Simulation summary

Th₃RuAl₃Si₂ (P6̄2m, no. 189) / r2SCAN / ρ(300 K): 62.7 uOhm cm
Pd₂CuIn (I4/mmm, no. 139) / PBEsol / ρ(300 K): 3.5 uOhm cm
ZrNbB₄ (P6/mmm, no. 191) / PBEsol / ρ(300 K): 5.9 uOhm cm
LuZrTcZn (P4mm, no. 99) / PBEsol / ρ(300 K): 22.3 uOhm cm
YbGa₃ (P6₃/mmc, no. 194) / r2SCAN / ρ(300 K): 22.6 uOhm cm
LaAlSiH (P3m1, no. 156) / PBEsol / ρ(300 K): 26.5 uOhm cm
Y2RhH2 (I4/mmm) / r2SCAN / ρ(300 K): 11.6 uOhm cm
LiPd (R-3m) / r2SCAN / ρ(300 K): 3.1 uOhm cm
SrNiSi (P4/nmm) / r2SCAN / ρ(300 K): 25.0 uOhm cm
YbCuBi (P63mc) / r2SCAN / ρ(300 K): 32.0 uOhm cm
Sc₂PI₂ (P3̄m1, no. 164) / PBEsol / ρ(300 K): 27.1 uOhm cm
CaNiCuP₂ (I4̄m2, no. 119) / r2SCAN / ρ(300 K): 13.6 uOhm cm